Calculated properties

When tetragonal HfN₅Zr₄ (space group I4/m) is calculated with r2SCAN, the elongation of the equilibrium shape is 1, the flatness of the equilibrium shape is 1, the mean surface energy of the equilibrium shape is 1.59 J/m², the formation energy of a 5 nm particle is -1.763 eV per atom and the sphericity of the equilibrium shape is 0.81.
When the (001) surface of Cu5V2O10 (space group P-1) is calculated with r2SCAN+U+rVV10, the surface energy is 0.62 J/m2.
When the (110) face of orthorhombic AuRb₃Sn₄ (space group Pmmn) is calculated with r2SCAN, the ionization energy is 2.34 eV.
We ran HSE06 on Ag2ZnSiO4 (space group Pc) and found that its computed least direct gap is 2.34 eV.
We ran r2SCAN on cubic O₆Sc₃V (space group Ia3̄) and found that its energy of formation is -3.54 eV/atom.
When rhombohedral La₆O₁₂Te (space group R3̄) is calculated with HSE06, the computed least direct gap is 4.72 eV and the computed band gap with spin-orbit coupling is 4.58 eV.
We ran r2SCAN on monoclinic BiLaO₆Sr₂ (space group P2₁/c) and found that its volume is 15.9 Å³/atom.
When monoclinic KMn₅O₁₈Se₆ (space group C2/c) is calculated with r2SCAN+U, the bulk modulus is 51 GPa.
We ran r2SCAN on rhombohedral NbO₅₆Si₈V₁₅ (space group R3) and found that its density is 3.02 g/cm³, its energy above competing phases is 71 meV/atom and its cohesive energy is 6.00 eV/atom.
We ran r2SCAN on the (111) surface of AgGe2SbTe4 (space group Pm) and found that its surface energy is 0.25 J/m2.
When trigonal Bi₂Se (space group P3̄m1) is calculated with r2SCAN+D4, the net moment is 0.00 μB/atom.
When the (001) face of orthorhombic ScSiV (space group Pmmn) is calculated with r2SCAN+rVV10, the surface energy is 1.31 J/m2.
When monoclinic AlGe₂La₂ (space group C2/c) is calculated with r2SCAN+rVV10, the volume is 24.3 Å³/atom.
We ran r2SCAN+rVV10 on trigonal Cl₆FeZr (space group P3̄1c) and found that its net moment is 0.00 μB/atom.
We ran HSE06 on orthorhombic Cu₂Te₂Y₅ (space group Cmce) and found that its computed band gap is 0.00 eV.
We ran r2SCAN on Sr24CoIr7O48 (space group P-1) and found that its density is 6.34 g/cm³, its energy above competing phases is 8 meV/atom and its cohesive energy is 5.22 eV/atom.
We ran the study of doping limits (r2SCAN, against HSE06's band edges) on galena (PbS) (space group Fm-3m) and found that its n-type doping limit below the conduction-band bottom is -0.19 eV and its p-type doping limit above the valence-band top is -0.48 eV.
We ran HSE06+D3 on HgB2C8N8 (space group P-3m1) and found that its computed least direct gap is 6.53 eV, its computed band gap with spin-orbit coupling is 6.39 eV, its density is 2.29 g/cm³ and its energy above competing phases is 712 meV/atom.
We ran r2SCAN on MoAlGe (space group Fdd2) and found that its bulk modulus is 175 GPa.
When tetragonal CaLi₂Sn₄ (space group I4/mmm) is calculated with r2SCAN, the net moment is 0.00 μB/atom.
When tetragonal In₇Pt₂Sc (space group I4/mmm) is calculated with r2SCAN, the energy of formation is -0.53 eV/atom.
When cubic MgSnZn (space group F4̄3m) is calculated with r2SCAN, the shear modulus is 30 GPa and the Young's modulus is 77 GPa.
When tetragonal Cu₂Ga₂Nd (space group I4/mmm) is calculated with r2SCAN (remark: 4f moments left out), the net moment is 0.00 μB/atom.
When triclinic C₁₆CaTa₈Zr₇ (space group P1̄) is calculated with r2SCAN, the net moment is 0.00 μB/atom.